Compound	Symmetry	Case	Functional	Remark	Result
the gas-phase dissociative ionization e⁻ + InCl2(NMe2) → InCl(NMe2) + Cl⁺ + 2 e⁻	-	-	PBE0-D3(BJ)//ωB97X-D3(BJ)	not checked against measurements	0 K thermochemical limit for the reaction 16.57 eV
β-trisilicon tetranitride	P6₃/m	defect pair of a C atom occupying a N lattice site and the O interstitial (C_N–Oᵢ), charge 0, spin 1/2, on the N site with 3 Si at a mean 1.74 Å, about Cs symmetry, nucleus: Si with 4 N at 1.73 to 1.74 Å, 4.81 Å from the atom with the most spin, mean of 2 alike	DD-PBE0 on HSE06 geometries	-	integrated spin magnetization in the atom's Voronoi volume 0.003 electrons
amorphous In-Ga-Zn oxide (In:Ga:Zn = 10:1:1)	-	In atom (with a share of the trapped electrons; neighbours O at 2.11, 2.14, 2.26 and 2.27 Å; nearest metal In at 3.11 Å; 1.75 Å from the defect) at an O vacancy holding one H (charge -1; as H on metal; the missing O was bonded to 4 In; nearest metals In at 1.7 Å, In at 1.9 Å, In at 2.2 Å, In at 3.1 Å and In at 3.7 Å)	r2SCAN meta-GGA	a learned potential made the glass; it may ionize in a larger cell; metals trap two of the electrons, and in HSE06 such forms are almost never as stable as charge +1	ns(defect) − ns(no defect) within the same atom's sphere 0.15
diamond cubic elemental silicon	Fd3̄m	substitutional Ta atom (TaSi)	r2SCAN with HSE06 band edges	-	0–0 transition energy for electron capture starting from charge state +1 0.79 eV; reorganization energy for electron capture by the q = +1 defect 0.39 eV; average vibrational quantum for electron capture by a centre of charge +1 18 meV; Huang–Rhys factor S (lower bound, electron capture, q = +1) 21.5; configuration-coordinate crossing-point barrier for electron capture by the +1 charge state 0.10 eV; emission bandwidth at room temperature for electron capture by a center of charge +1 0.34 eV
MeOH adsorbed on bare Al(111)	-	coverage 0.91 per nm², intact	r2SCAN+rVV10	-	d_min(O_ads-Al_surf) 2.05 Å; largest change in carbon-oxygen bond length on adsorption 0.029 Å; largest change in oxygen-hydrogen bond length on adsorption 0.011 Å; largest change in carbon-hydrogen bond length on adsorption -0.006 Å
hydrogen interstitial (H_i) in low-density amorphous InGaZnO₄, density 5.24 g/cc	-	168-atom sample no. 7	HSE06 (relaxed in HSE06)	a learned potential made the glass; not checked against measurements; the RPA puts such levels lower in energy	thermodynamic transition level (+1/-1) below EC (most favorable site per charge state, only hydride configurations at q = -1) -0.58 eV; (+1/-1) charge transition level below the conduction band minimum, between the most stable site of each charge state -0.05 eV
gas-phase dissociation InMe(O2CH) → In(O2CH) + CH3	-	-	r2SCAN-D4//ωB97X-D3(BJ)	not checked against measurements	dissociation energy at 0 K 0.72 eV
SiCl4 adsorbed on α-cristobalite SiO2(101) with 2.4 OSiMe3 and 2.4 OH per nm²	-	coverage 0.61 per nm², intact	r2SCAN+rVV10	distant slab atoms move, so it may depend on the cell's size; one of several forms of this termination	surface deformation energy 0.03 eV; adsorbate preparation energy 0.00 eV; interaction energy of adsorbate and substrate frozen in their adsorbed geometries -0.40 eV; nonlocal vdW term of the adsorption energy -0.30 eV; adsorption-induced change in zero-point energy 0.01 eV; highest adsorbate harmonic frequency 616 cm⁻¹
the aqueous cleavage of the Si-N bond of Si(NH2)3-NHSiH3 (a cluster model of silicon nitride) by NH2OH (by its O)	-	3 further explicit waters, etchant at 1 mol/L, associative path	LC-ωPBE-D3(BJ)/SMD//B3LYP-D4	this method missed its lab check; ωB97M-V's Si-N barriers are far below those from measured etch rates	effective activation Gibbs energy at 25 °C (maximum rise above the lowest preceding minimum, reactants included) 66.6 kJ/mol; log10 of the Eyring rate constant per bond (s⁻¹) at 25 °C and 1 M etchant 1.1
rutile-phase TiO₂ containing 2 Sc and 2 Ta in place of Ti atoms per 8 formula units	-	lowest arrangement found, stress-free, space group Imma, the ideal rutile cell's axes a ≤ b	PBEsol on r2SCAN+rVV10 geometries	not checked against measurements	mean Born effective charge Z*aa of Ti 5.56 e; bb component of the Born effective charge tensor averaged over Ti sites 5.56 e; avg. Ti Born effective charge (BEC, cc component) 7.46 e; mean Born effective charge Z*aa of Sc 4.26 e; bb component of the Born effective charge tensor averaged over Sc sites 4.26 e; avg. Sc Born effective charge (BEC, cc component) 4.96 e
the product complex of the gas-phase protolysis Ir(CH2CHCH2)(CO)3 + HI → IrI(CO)3 + CH3CHCH2	-	singlet	ωB97X-D3(BJ)	-	hydrogen–carbon distance for the bond that the reaction forms 1.10 Å; H–C Mayer BO (bond made in the reaction) 0.97
gas-phase reaction MoO2Cl → MoO2 + Cl	-	-	a collision-limit estimate on ωB97M(2)//PBE0-D3(BJ) with Lindemann falloff	not checked against measurements	log10 of an upper bound on the rate constant in s⁻¹ at 300 °C, in 100 Pa of N₂ -27.5